Relaxed structures from a DFT study of an As vacancy near the interface of pseudomorphic In0.5Ga0.5As on InP(001)

They can include metastable forms and reference structures, such as a clean host or a free molecule. Learned potentials proposed many of the starting structures, and made any amorphous part.

A periodic cell (As55Ga24In72P40, charge -1), relaxed in HSE06:
191
Lattice="11.8138 0 0 0 11.8138 0 0 0 35.5036" pbc="T T T"
As 4.372 1.564 0.745
As 10.28 1.564 0.749
As 1.528 4.341 0.747
As 7.434 4.342 0.748
As 4.373 7.47 0.749
As 10.28 7.47 0.745
As 1.528 10.248 0.748
As 7.435 10.248 0.747
In 0.003 0.004 2.197
In 5.908 0.004 2.193
Ga 2.954 2.956 2.225
Ga 8.861 2.958 2.227
In 0.001 5.911 2.194
In 5.91 5.912 2.198
Ga 2.955 8.864 2.228
Ga 8.862 8.863 2.225
As 1.6 1.467 3.682
As 7.505 1.467 3.678
As 4.311 4.45 3.679
As 10.218 4.452 3.68
As 1.598 7.373 3.678
As 7.508 7.376 3.682
As 4.313 10.36 3.68
As 10.218 10.357 3.678
In 0.006 2.965 5.143
In 5.912 2.963 5.141
In 0.006 8.87 5.141
In 5.918 8.876 5.144
Ga 2.961 0.01 5.167
Ga 8.865 0.009 5.161
Ga 2.959 5.917 5.162
Ga 8.867 5.917 5.168
As 4.332 1.488 6.624
As 10.232 1.486 6.616
As 1.591 4.445 6.623
As 7.497 4.441 6.621
As 4.33 7.397 6.614
As 10.236 7.398 6.625
As 1.591 10.348 6.621
As 7.502 10.356 6.628
In 0.004 0.014 8.102
In 5.922 0.023 8.119
Ga 2.965 2.971 8.09
Ga 8.868 2.964 8.088
In 0.012 5.927 8.112
In 5.916 5.927 8.101
Ga 2.968 8.875 8.086
Ga 8.875 8.882 8.097
As 1.595 1.501 9.553
As 7.509 1.514 9.581
As 4.325 4.449 9.562
As 10.232 4.432 9.555
As 1.613 7.411 9.565
As 7.504 7.415 9.558
As 4.33 10.342 9.563
As 10.242 10.348 9.577
Ga 2.961 0.021 11.017
Ga 8.873 0.019 11.046
In 0.015 2.974 11.048
Ga 2.97 5.929 11.043
Ga 8.873 5.928 11.01
In 5.927 3.009 11.065
In 0.044 8.892 11.063
In 5.921 8.88 11.062
As 4.299 1.519 12.471
As 10.249 1.495 12.511
As 1.595 4.468 12.512
As 7.494 4.527 12.523
As 4.336 7.386 12.526
As 10.276 7.355 12.468
As 1.639 10.373 12.529
As 7.508 10.367 12.511
Ga 8.875 3.019 13.934
Ga 8.914 8.827 13.904
In 0.044 0.037 14.008
In 5.868 0.052 13.95
Ga 2.959 2.992 13.98
In 0.027 5.925 14.036
Ga 3.001 8.872 14.014
In 5.91 5.97 14.09
As 7.485 1.56 15.344
As 10.259 10.291 15.358
As 1.628 1.523 15.48
As 4.322 4.415 15.492
As 10.219 4.441 15.469
As 1.606 7.433 15.487
As 7.538 7.504 15.482
As 4.394 10.333 15.484
Ga 8.574 11.572 16.675
Ga 3.018 0.006 16.903
Ga 3.038 5.996 16.946
Ga 8.865 5.972 16.913
In 6.543 9.548 16.92
In 5.923 2.914 16.961
In 11.74 2.892 16.963
In 11.776 8.877 16.971
As 10.095 1.207 18.243
As 4.601 7.522 18.194
As 4.561 1.199 18.436
As 1.533 4.517 18.352
As 7.444 4.533 18.359
As 1.553 10.434 18.359
As 10.103 7.471 18.452
In 3.015 8.804 19.843
In 3.002 2.869 19.871
In 8.839 2.877 19.855
In 11.741 5.946 19.921
In 5.847 5.964 19.886
In 11.735 11.791 19.895
In 8.438 9.131 19.955
In 6.207 11.365 19.955
P 1.437 1.463 21.349
P 7.364 1.411 21.358
P 4.428 4.397 21.353
P 10.316 4.369 21.354
P 1.469 7.391 21.356
P 7.323 7.353 21.445
P 4.408 10.26 21.428
P 10.279 10.298 21.375
In 5.887 2.904 22.823
In 11.806 2.938 22.85
In 2.928 5.874 22.815
In 8.842 5.857 22.833
In 11.782 8.833 22.835
In 2.92 11.788 22.821
In 8.87 0.003 22.865
In 5.851 8.799 22.925
P 4.4 1.447 24.317
P 1.464 4.413 24.33
P 7.363 4.382 24.323
P 10.316 7.345 24.32
P 1.446 10.315 24.323
P 7.37 10.32 24.333
P 10.337 1.469 24.352
P 4.374 7.32 24.371
In 2.94 2.93 25.796
In 8.843 2.933 25.811
In 5.891 5.86 25.803
In 11.797 5.887 25.799
In 2.916 8.838 25.806
In 8.845 8.836 25.792
In 5.888 11.792 25.792
In 11.802 11.79 25.808
P 1.465 1.457 27.287
P 7.362 1.452 27.285
P 4.413 4.399 27.293
P 10.323 4.414 27.287
P 1.45 7.361 27.294
P 7.367 7.355 27.276
P 4.41 10.318 27.278
P 10.32 10.313 27.284
In 5.893 8.841 28.743
In 5.895 2.93 28.761
In 11.802 2.937 28.753
In 2.94 5.889 28.756
In 8.848 5.893 28.757
In 11.795 8.844 28.761
In 2.944 11.797 28.757
In 8.845 11.793 28.754
P 4.413 1.465 30.242
P 10.319 1.467 30.233
P 1.469 4.407 30.238
P 7.377 4.408 30.237
P 4.414 7.377 30.233
P 10.316 7.376 30.242
P 1.469 10.316 30.237
P 7.373 10.31 30.234
In 2.945 2.943 31.729
In 8.853 2.942 31.726
In 5.899 5.897 31.689
In 11.805 5.896 31.692
In 2.946 8.85 31.725
In 8.849 8.851 31.73
In 5.9 11.799 31.693
In 11.805 11.804 31.69
P 1.462 1.447 33.19
P 7.371 1.446 33.19
P 4.428 4.444 33.189
P 10.335 4.441 33.19
P 1.464 7.354 33.19
P 7.368 7.353 33.191
P 4.428 10.348 33.191
P 10.334 10.35 33.189
In 11.81 2.95 34.644
In 5.904 2.95 34.643
In 5.903 8.856 34.645
In 11.811 8.858 34.643
In 2.951 5.904 34.691
In 8.857 5.903 34.69
In 2.95 11.81 34.69
In 8.858 11.811 34.692

A periodic cell (As55Ga24In72P40, charge -1), relaxed in HSE06:
191
Lattice="11.8138 0 0 0 11.8138 0 0 0 35.5036" pbc="T T T"
As 4.374 1.565 0.746
As 10.28 1.565 0.745
As 1.528 4.344 0.746
As 7.434 4.344 0.745
As 4.373 7.472 0.745
As 10.28 7.473 0.747
As 1.528 10.251 0.746
As 7.435 10.251 0.746
In 5.906 0.004 2.2
In 11.812 0.004 2.199
Ga 2.952 2.958 2.229
Ga 8.859 2.958 2.228
In -0.001 5.911 2.199
In 5.906 5.912 2.2
Ga 2.953 8.864 2.229
Ga 8.859 8.866 2.23
As 1.594 1.47 3.687
As 7.501 1.47 3.686
As 4.306 4.453 3.687
As 10.215 4.452 3.687
As 1.595 7.375 3.686
As 7.501 7.377 3.688
As 4.309 10.358 3.689
As 10.212 10.361 3.689
Ga 2.952 0.009 5.176
Ga 8.856 0.013 5.179
In 0 2.965 5.157
In 5.905 2.963 5.153
Ga 2.951 5.917 5.178
Ga 8.86 5.918 5.176
In 0 8.87 5.152
In 5.91 8.872 5.161
As 4.319 1.489 6.636
As 10.226 1.491 6.64
As 1.581 4.445 6.643
As 7.488 4.444 6.635
As 4.319 7.396 6.64
As 10.228 7.396 6.636
As 1.581 10.35 6.635
As 7.488 10.358 6.647
In 5.894 0.018 8.139
In 11.811 0.012 8.127
Ga 2.953 2.966 8.113
Ga 8.856 2.973 8.111
In 5.906 5.921 8.128
In 11.811 5.926 8.134
Ga 2.951 8.878 8.112
Ga 8.87 8.882 8.112
As 1.588 1.496 9.588
As 7.497 1.505 9.589
As 4.318 4.435 9.591
As 10.211 4.449 9.592
As 1.588 7.416 9.594
As 7.491 7.425 9.576
As 10.239 10.338 9.602
As 4.295 10.351 9.6
Ga 2.926 0.013 11.09
Ga 8.856 0.01 11.056
In 5.911 2.973 11.092
In 11.805 2.966 11.066
Ga 2.956 5.93 11.054
Ga 8.853 5.957 11.056
In 0.033 8.894 11.121
In 5.909 8.893 11.079
As 4.332 1.456 12.538
As 10.227 1.469 12.524
As 1.577 4.465 12.511
As 7.482 4.508 12.529
As 4.318 7.406 12.531
As 10.215 7.422 12.549
As 7.489 10.378 12.543
As 1.588 10.383 12.634
Ga 2.943 2.956 13.945
Ga 8.859 2.989 13.937
In 0.001 5.942 14.013
Ga 8.859 8.918 14.037
In 5.904 0 14.086
In 5.897 5.971 14.056
Ga 3.032 8.894 14.068
In 11.712 11.808 14.13
As 1.62 1.486 15.442
As 7.489 1.589 15.429
As 4.26 4.449 15.423
As 10.243 4.398 15.428
As 1.565 7.463 15.468
As 7.5 7.461 15.515
As 4.492 10.233 15.641
As 10.021 10.42 15.639
In 0.041 2.962 16.928
In 5.864 3.01 16.9
Ga 2.917 5.934 16.879
Ga 8.875 5.894 16.851
In 11.753 8.93 16.944
Ga 3.006 11.791 16.868
Ga 8.53 0.164 17.216
In 6.208 8.863 17.399
As 4.453 1.326 18.331
As 10.232 7.312 18.345
As 10.311 1.449 18.36
As 1.558 4.517 18.37
As 7.449 4.524 18.352
As 4.352 7.255 18.367
As 1.553 10.434 18.356
In 6.483 11.715 19.345
In 8.463 8.801 19.664
In 2.971 2.865 19.896
In 8.91 2.995 19.925
In 0.005 5.945 19.946
In 3.031 8.902 19.914
In 11.757 11.771 19.929
In 5.854 5.842 19.96
P 10.163 10.218 21.21
P 4.665 10.422 21.167
P 7.404 1.431 21.274
P 1.462 1.429 21.377
P 4.402 4.342 21.407
P 10.385 4.437 21.417
P 7.324 7.325 21.419
P 1.494 7.435 21.374
In 3.063 11.745 22.711
In 5.915 2.854 22.81
In 2.941 5.899 22.831
In 5.869 8.889 22.803
In 11.726 8.86 22.772
In 8.858 11.775 22.768
In 0.024 2.92 22.867
In 8.861 5.887 22.856
P 1.482 10.325 24.212
P 4.428 1.419 24.305
P 10.328 1.429 24.291
P 1.484 4.419 24.33
P 7.376 4.372 24.294
P 4.425 7.379 24.299
P 10.328 7.377 24.324
P 7.386 10.325 24.3
In 2.918 8.847 25.743
In 0.03 11.786 25.739
In 2.969 2.924 25.773
In 8.859 2.913 25.773
In 5.907 5.883 25.753
In 11.81 5.895 25.787
In 8.85 8.858 25.785
In 5.913 11.781 25.783
P 4.41 10.31 27.247
P 10.355 10.33 27.249
P 1.478 1.454 27.252
P 7.381 1.451 27.269
P 4.436 4.414 27.256
P 10.33 4.407 27.255
P 1.472 7.373 27.264
P 7.377 7.36 27.253
In 0.001 2.935 28.726
In 5.91 2.94 28.735
In 2.956 5.893 28.729
In 8.857 5.89 28.731
In 5.894 8.839 28.721
In 11.811 8.85 28.736
In 2.954 11.796 28.732
In 8.872 11.796 28.733
P 4.423 1.471 30.215
P 10.334 1.473 30.22
P 1.48 4.41 30.212
P 7.387 4.412 30.221
P 4.422 7.376 30.22
P 10.328 7.377 30.215
P 1.48 10.32 30.221
P 7.384 10.313 30.206
In 2.953 2.944 31.71
In 8.862 2.945 31.714
In 0 5.897 31.674
In 5.906 5.898 31.679
In 2.953 8.851 31.714
In 8.856 8.85 31.709
In 0.001 11.806 31.68
In 5.91 11.802 31.671
P 7.376 1.449 33.177
P 1.47 1.451 33.181
P 4.433 4.444 33.179
P 10.342 4.446 33.179
P 1.467 7.356 33.179
P 7.375 7.357 33.18
P 4.436 10.353 33.177
P 10.338 10.351 33.177
In 5.907 2.949 34.638
In 0 2.951 34.639
In 5.906 8.858 34.639
In 11.812 8.857 34.638
In 2.953 5.904 34.684
In 8.861 5.905 34.685
In 2.955 11.811 34.684
In 8.86 11.81 34.684

A periodic cell (As55Ga24In72P40, charge -2, net moment 1 μB), relaxed in HSE06:
191
Lattice="11.8138 0 0 0 11.8138 0 0 0 35.5036" pbc="T T T"
As 4.375 1.566 0.741
As 10.283 1.566 0.744
As 1.53 4.344 0.743
As 7.436 4.345 0.743
As 4.375 7.472 0.745
As 10.282 7.473 0.741
As 1.53 10.252 0.743
As 7.437 10.251 0.743
In 0.003 0.005 2.195
In 5.907 0.005 2.192
Ga 2.954 2.957 2.223
Ga 8.861 2.959 2.223
In 0 5.911 2.193
In 5.909 5.912 2.196
Ga 2.954 8.865 2.224
Ga 8.862 8.864 2.223
As 1.599 1.468 3.677
As 7.503 1.47 3.672
As 4.31 4.45 3.674
As 10.216 4.452 3.675
As 1.597 7.376 3.673
As 7.506 7.376 3.676
As 4.31 10.359 3.674
As 10.217 10.357 3.673
In 0.002 2.963 5.143
In 5.909 2.961 5.143
In 0.002 8.868 5.143
In 5.912 8.873 5.142
Ga 2.956 0.008 5.166
Ga 8.861 0.008 5.158
Ga 2.955 5.915 5.16
Ga 8.863 5.916 5.167
As 4.327 1.484 6.62
As 10.228 1.482 6.611
As 1.585 4.445 6.615
As 7.492 4.44 6.618
As 4.325 7.393 6.609
As 10.231 7.394 6.62
As 1.586 10.348 6.617
As 7.493 10.356 6.616
In 5.914 0.016 8.12
In 11.81 0.01 8.108
Ga 2.956 2.968 8.088
Ga 8.862 2.959 8.089
In 0.004 5.921 8.114
In 5.908 5.923 8.107
Ga 2.961 8.87 8.087
Ga 8.862 8.879 8.091
As 1.587 1.502 9.549
As 7.502 1.506 9.573
As 4.316 4.439 9.557
As 10.225 4.426 9.552
As 1.601 7.408 9.56
As 7.496 7.415 9.553
As 4.322 10.335 9.558
As 10.225 10.342 9.566
Ga 2.948 0.013 11.02
Ga 2.96 5.922 11.043
Ga 8.86 5.92 11.013
Ga 8.862 0.012 11.052
In 0.003 2.965 11.059
In 5.915 2.991 11.067
In 0.019 8.884 11.06
In 5.912 8.875 11.071
As 4.299 1.495 12.474
As 10.236 1.484 12.515
As 1.586 4.461 12.51
As 7.485 4.507 12.51
As 10.258 7.349 12.47
As 4.322 7.377 12.52
As 1.602 10.377 12.51
As 7.498 10.363 12.514
Ga 8.903 8.827 13.926
In 0.011 0.017 14.035
In 5.871 0.041 13.987
Ga 2.951 2.973 13.976
Ga 8.848 2.996 13.95
In 0.009 5.915 14.041
Ga 2.969 8.881 13.988
In 5.907 5.954 14.078
As 7.508 1.52 15.383
As 10.209 10.304 15.394
As 1.611 1.522 15.479
As 4.311 4.404 15.478
As 10.212 4.423 15.472
As 1.597 7.428 15.473
As 7.505 7.495 15.47
As 4.365 10.299 15.458
In 5.926 2.905 16.938
Ga 3.01 5.969 16.939
Ga 8.851 5.976 16.891
In 11.765 8.881 16.948
Ga 8.474 11.484 16.851
Ga 3.02 11.807 16.878
In 11.741 2.891 16.997
In 6.364 9.383 17.062
As 4.55 7.472 18.212
As 10.107 1.218 18.251
As 7.448 4.526 18.349
As 1.547 10.436 18.348
As 4.577 1.182 18.42
As 1.534 4.513 18.357
As 10.093 7.483 18.441
In 3.01 8.826 19.844
In 11.751 0.006 19.892
In 3.027 2.864 19.854
In 8.864 2.888 19.852
In 5.871 5.959 19.886
In 11.741 5.964 19.906
In 8.457 9.198 19.945
In 6.291 11.351 19.914
P 7.375 1.436 21.36
P 1.465 1.473 21.355
P 4.442 4.399 21.355
P 10.329 4.39 21.359
P 1.475 7.399 21.358
P 7.349 7.375 21.425
P 4.44 10.283 21.4
P 10.322 10.314 21.391
In 8.886 0.02 22.847
In 0.01 2.95 22.837
In 5.909 2.919 22.823
In 2.941 5.881 22.802
In 8.853 5.879 22.823
In 11.808 8.849 22.841
In 2.952 11.794 22.806
In 5.863 8.81 22.899
P 4.419 1.458 24.319
P 10.353 1.482 24.35
P 1.478 4.424 24.33
P 7.379 4.403 24.328
P 10.331 7.359 24.324
P 1.476 10.329 24.329
P 7.384 10.331 24.323
P 4.39 7.331 24.362
In 2.954 2.938 25.788
In 8.858 2.945 25.801
In 5.904 5.875 25.797
In 11.809 5.897 25.792
In 2.937 8.846 25.802
In 8.855 8.85 25.781
In 0.005 11.801 25.797
In 5.905 11.799 25.782
P 1.478 1.467 27.287
P 7.377 1.462 27.283
P 4.425 4.41 27.291
P 10.336 4.424 27.288
P 1.464 7.37 27.293
P 7.379 7.369 27.276
P 4.428 10.327 27.279
P 10.334 10.325 27.28
In -0.001 2.945 28.749
In 8.857 5.902 28.75
In 5.906 8.85 28.741
In 8.857 11.802 28.747
In 5.906 2.938 28.752
In 2.951 5.896 28.751
In 11.806 8.853 28.752
In 2.955 11.804 28.75
P 4.424 1.473 30.239
P 10.329 1.475 30.232
P 1.478 4.415 30.237
P 7.386 4.416 30.233
P 4.424 7.384 30.232
P 10.326 7.385 30.239
P 1.479 10.323 30.233
P 7.385 10.32 30.233
In 2.953 2.948 31.724
In 8.86 2.948 31.721
In 5.906 5.902 31.685
In 11.812 5.902 31.687
In 2.953 8.855 31.721
In 8.857 8.856 31.725
In 5.908 11.806 31.688
In 11.813 11.809 31.685
P 1.468 1.452 33.187
P 7.377 1.452 33.187
P 4.434 4.449 33.186
P 10.341 4.447 33.186
P 1.47 7.36 33.186
P 7.374 7.359 33.187
P 4.434 10.353 33.187
P 10.341 10.356 33.187
In 0 2.953 34.641
In 5.908 2.953 34.64
In 0.001 8.86 34.64
In 5.906 8.859 34.642
In 8.861 0 34.689
In 2.954 5.907 34.688
In 8.86 5.906 34.687
In 2.953 11.813 34.687

A periodic cell (As55Ga24In72P40, charge -2, net moment 1 μB), relaxed in HSE06:
191
Lattice="11.8138 0 0 0 11.8138 0 0 0 35.5036" pbc="T T T"
As 4.371 1.568 0.745
As 10.278 1.568 0.745
As 1.525 4.347 0.745
As 7.431 4.347 0.744
As 4.37 7.474 0.745
As 10.277 7.475 0.746
As 1.525 10.254 0.745
As 7.432 10.254 0.745
In 5.902 0.007 2.197
In 11.809 0.008 2.198
Ga 2.949 2.962 2.227
Ga 8.855 2.963 2.225
In 5.902 5.915 2.199
In 11.809 5.914 2.197
Ga 2.948 8.868 2.226
Ga 8.855 8.87 2.228
As 1.587 1.477 3.683
As 7.493 1.479 3.679
As 4.299 4.459 3.683
As 10.206 4.46 3.682
As 1.587 7.383 3.681
As 7.493 7.385 3.684
As 4.299 10.366 3.681
As 10.205 10.368 3.684
Ga 2.943 0.018 5.173
Ga 8.847 0.024 5.172
In 5.898 2.971 5.152
In 11.804 2.973 5.152
Ga 2.942 5.926 5.173
Ga 8.851 5.927 5.173
In 5.897 8.882 5.154
In 11.804 8.878 5.15
As 4.309 1.499 6.629
As 10.212 1.504 6.63
As 1.567 4.459 6.631
As 7.476 4.457 6.629
As 4.305 7.408 6.629
As 10.214 7.409 6.63
As 1.569 10.362 6.629
As 7.47 10.375 6.63
In 5.886 0.033 8.139
In 11.796 0.027 8.122
Ga 2.939 2.981 8.101
Ga 8.845 2.986 8.109
In 5.893 5.938 8.123
In 11.798 5.937 8.13
Ga 2.937 8.889 8.108
Ga 8.844 8.9 8.098
As 1.571 1.519 9.57
As 7.48 1.528 9.586
As 4.298 4.453 9.573
As 10.197 4.462 9.584
As 1.568 7.432 9.585
As 7.473 7.445 9.564
As 4.286 10.36 9.586
As 10.203 10.362 9.578
Ga 2.938 5.942 11.049
Ga 8.834 5.975 11.047
Ga 2.913 0.032 11.065
Ga 8.84 0.036 11.06
In 5.894 3.007 11.089
In 11.793 2.982 11.068
In 5.889 8.903 11.085
In 11.795 8.906 11.091
As 4.307 1.487 12.509
As 10.209 1.502 12.524
As 1.561 4.485 12.511
As 7.457 4.55 12.522
As 4.296 7.406 12.526
As 10.195 7.425 12.54
As 7.477 10.391 12.532
As 1.536 10.409 12.562
Ga 8.83 3.033 13.936
Ga 2.933 2.98 13.951
In 11.792 5.954 14.029
Ga 2.938 8.905 13.989
Ga 8.841 8.921 14.036
In 5.892 0.044 14.053
In 11.719 0.021 14.113
In 5.887 6.002 14.094
As 1.594 1.532 15.446
As 7.499 1.6 15.402
As 4.271 4.437 15.444
As 10.201 4.447 15.455
As 1.554 7.465 15.471
As 4.342 10.297 15.479
As 7.453 7.532 15.559
As 10.062 10.411 15.588
Ga 2.996 0.026 16.871
In 0.011 2.993 16.95
In 5.862 2.954 16.929
Ga 2.919 5.928 16.894
Ga 8.834 5.955 16.902
In 11.744 8.927 16.967
Ga 8.551 0.093 17.143
In 5.969 9.046 17.247
As 10.315 1.414 18.336
As 4.562 1.195 18.378
As 1.571 4.506 18.389
As 7.454 4.498 18.355
As 4.355 7.269 18.357
As 10.173 7.39 18.415
As 1.574 10.427 18.353
In 6.672 11.292 19.189
In 3.051 2.822 19.866
In 8.887 2.916 19.924
In 5.897 5.872 19.938
In 11.793 5.939 19.94
In 3.026 8.883 19.945
In 8.584 8.988 19.922
In 0.002 11.802 19.926
P 7.367 1.3 21.191
P 4.637 10.393 21.21
P 1.514 1.442 21.388
P 4.456 4.337 21.384
P 10.37 4.397 21.401
P 7.352 7.327 21.447
P 1.499 7.39 21.39
P 10.343 10.274 21.364
In 5.961 2.793 22.75
In 3.067 11.713 22.735
In 2.973 5.859 22.818
In 5.855 8.865 22.817
In 8.867 11.803 22.776
In 0.039 2.915 22.854
In 8.87 5.854 22.858
In 0.009 8.834 22.858
P 4.452 1.413 24.301
P 10.35 1.435 24.311
P 7.384 4.33 24.29
P 1.502 4.403 24.335
P 4.434 7.341 24.322
P 10.344 7.348 24.337
P 1.527 10.317 24.295
P 7.403 10.31 24.3
In 5.925 5.846 25.749
In 2.989 2.905 25.765
In 8.877 2.907 25.781
In 0.014 5.877 25.793
In 2.961 8.822 25.78
In 8.861 8.842 25.777
In 0.032 11.778 25.759
In 5.933 11.771 25.772
P 1.494 1.447 27.264
P 7.395 1.439 27.277
P 4.447 4.396 27.268
P 10.346 4.397 27.273
P 7.388 7.34 27.254
P 1.485 7.356 27.282
P 4.444 10.304 27.268
P 10.357 10.314 27.263
In 0.017 2.924 28.732
In 5.922 2.924 28.736
In 2.969 5.876 28.736
In 8.869 5.882 28.734
In 0.007 8.839 28.738
In 5.918 8.824 28.727
In 2.968 11.785 28.733
In 8.879 11.784 28.738
P 4.432 1.462 30.226
P 10.342 1.464 30.226
P 1.489 4.402 30.225
P 7.395 4.404 30.227
P 4.432 7.368 30.226
P 10.335 7.371 30.225
P 1.488 10.312 30.226
P 7.395 10.303 30.22
In 2.961 2.936 31.714
In 8.869 2.938 31.714
In 0.007 5.89 31.676
In 5.914 5.89 31.68
In 2.961 8.844 31.713
In 8.865 8.843 31.715
In 0.009 11.798 31.681
In 5.916 11.793 31.674
P 1.473 1.447 33.185
P 7.379 1.445 33.18
P 4.437 4.441 33.183
P 10.345 4.443 33.183
P 1.472 7.353 33.182
P 7.378 7.353 33.185
P 4.438 10.348 33.182
P 10.344 10.348 33.183
In 0.003 2.948 34.639
In 5.91 2.946 34.637
In 0.002 8.855 34.638
In 5.908 8.855 34.639
In 2.955 5.902 34.684
In 8.863 5.902 34.685
In 2.957 11.808 34.685
In 8.863 11.809 34.684

A periodic cell (As55Ga24In72P40, net moment 1 μB), relaxed in HSE06:
191
Lattice="11.8138 0 0 0 11.8138 0 0 0 35.5036" pbc="T T T"
As 4.371 1.566 0.746
As 10.278 1.566 0.745
As 1.526 4.344 0.747
As 7.432 4.345 0.746
As 4.372 7.473 0.746
As 10.278 7.473 0.747
As 1.526 10.251 0.747
As 7.433 10.251 0.747
In 0.002 0.01 2.195
In 5.908 0.009 2.195
Ga 2.953 2.962 2.226
Ga 8.861 2.963 2.225
In 0.001 5.916 2.195
In 5.909 5.918 2.197
Ga 2.955 8.869 2.226
Ga 8.861 8.87 2.227
As 1.597 1.475 3.683
As 7.504 1.475 3.679
As 4.309 4.459 3.68
As 10.217 4.459 3.681
As 1.597 7.38 3.679
As 7.504 7.384 3.685
As 4.311 10.366 3.682
As 10.216 10.367 3.68
In 0.005 2.975 5.145
In 5.912 2.974 5.138
In 0.006 8.88 5.138
In 5.915 8.885 5.149
Ga 2.959 0.019 5.166
Ga 8.865 0.021 5.163
Ga 2.957 5.926 5.165
Ga 8.866 5.927 5.166
As 4.328 1.502 6.624
As 10.232 1.501 6.626
As 1.588 4.455 6.63
As 7.494 4.453 6.623
As 4.325 7.407 6.624
As 10.236 7.409 6.624
As 1.588 10.358 6.623
As 7.5 10.37 6.632
In 0.008 0.027 8.104
In 5.919 0.042 8.115
Ga 2.965 2.982 8.091
Ga 8.866 2.983 8.091
In 0.01 5.942 8.112
In 5.915 5.937 8.104
Ga 2.961 8.888 8.09
Ga 8.877 8.895 8.091
As 1.602 1.511 9.563
As 7.502 1.535 9.586
As 4.325 4.457 9.572
As 10.224 4.46 9.568
As 1.599 7.428 9.58
As 7.505 7.431 9.557
As 4.327 10.36 9.563
As 10.243 10.36 9.58
Ga 2.97 0.032 11.027
Ga 8.87 0.035 11.031
In 0.013 2.989 11.034
Ga 2.969 5.946 11.037
Ga 8.865 5.957 11.024
In 5.923 8.901 11.047
In 5.925 3.023 11.081
In 0.029 8.906 11.082
As 4.335 1.496 12.503
As 10.239 1.508 12.497
As 1.593 4.48 12.501
As 7.487 4.557 12.543
As 4.346 7.412 12.519
As 10.228 7.409 12.516
As 1.64 10.387 12.545
As 7.505 10.387 12.511
Ga 2.968 2.992 13.937
Ga 8.868 3.022 13.918
In 0.014 0.048 13.994
In 5.913 0.034 14.007
In 0.012 5.947 13.998
Ga 3.026 8.895 14.005
Ga 8.864 8.894 13.97
In 5.924 6.035 14.1
As 1.611 1.546 15.433
As 7.522 1.563 15.394
As 4.322 4.437 15.441
As 10.215 4.452 15.435
As 1.615 7.441 15.444
As 10.227 10.348 15.425
As 4.423 10.321 15.537
As 7.477 7.601 15.593
Ga 2.984 0.029 16.841
In 5.92 2.965 16.911
In 11.808 2.981 16.924
Ga 2.98 5.945 16.877
Ga 8.827 5.947 16.855
In 0.023 8.921 16.913
Ga 8.79 11.808 16.855
In 6.108 9.198 17.349
As 4.455 1.315 18.341
As 10.268 1.371 18.308
As 4.42 7.344 18.326
As 10.265 7.333 18.322
As 1.564 4.526 18.35
As 7.455 4.525 18.353
As 1.582 10.44 18.351
In 6.03 11.414 19.646
In 2.978 2.889 19.887
In 8.839 2.891 19.881
In 5.858 5.875 19.919
In 11.789 5.88 19.948
In 2.946 8.806 19.911
In 11.806 11.806 19.899
In 8.83 8.742 19.985
P 7.324 1.305 21.219
P 10.301 10.308 21.346
P 1.459 1.465 21.379
P 4.426 4.362 21.386
P 10.313 4.367 21.378
P 7.314 7.341 21.431
P 1.444 7.366 21.398
P 4.446 10.279 21.36
In 5.901 2.815 22.78
In 2.938 5.861 22.846
In 2.956 11.776 22.815
In 8.816 11.793 22.818
In 11.801 2.923 22.871
In 8.846 5.843 22.863
In 5.861 8.842 22.903
In 11.775 8.823 22.866
P 4.416 1.423 24.32
P 10.307 1.432 24.311
P 7.35 4.336 24.283
P 1.463 4.4 24.336
P 4.4 7.332 24.341
P 10.305 7.342 24.333
P 1.46 10.312 24.305
P 7.375 10.313 24.334
In 2.947 2.916 25.798
In 8.843 2.913 25.798
In 5.894 5.839 25.781
In 11.799 5.877 25.809
In 2.924 8.828 25.801
In 8.84 8.829 25.813
In 5.894 11.779 25.811
In 11.796 11.781 25.791
P 1.46 1.444 27.268
P 7.368 1.446 27.283
P 4.417 4.394 27.278
P 10.317 4.398 27.272
P 7.36 7.334 27.263
P 1.456 7.356 27.283
P 4.409 10.305 27.274
P 10.325 10.309 27.277
In 11.803 2.927 28.749
In 5.892 8.824 28.744
In 5.897 2.927 28.76
In 2.944 5.881 28.754
In 8.847 5.88 28.755
In 11.8 8.839 28.76
In 2.939 11.789 28.755
In 8.85 11.788 28.759
P 4.41 1.461 30.23
P 10.321 1.464 30.23
P 1.468 4.401 30.226
P 7.376 4.402 30.233
P 4.412 7.368 30.23
P 10.316 7.369 30.229
P 1.469 10.311 30.233
P 7.372 10.302 30.222
In 2.945 2.939 31.726
In 8.854 2.939 31.728
In 5.899 5.892 31.693
In 11.806 5.892 31.689
In 2.946 8.846 31.727
In 8.85 8.845 31.726
In 5.9 11.795 31.687
In 11.806 11.801 31.693
P 1.462 1.446 33.187
P 7.368 1.443 33.183
P 4.426 4.44 33.186
P 10.335 4.441 33.186
P 1.462 7.352 33.185
P 7.369 7.352 33.187
P 4.428 10.347 33.186
P 10.332 10.347 33.184
In 5.904 2.949 34.643
In 11.811 2.951 34.644
In 5.904 8.857 34.644
In 11.81 8.857 34.643
In 2.95 5.904 34.691
In 8.857 5.904 34.691
In 2.951 11.81 34.691
In 8.857 11.81 34.69
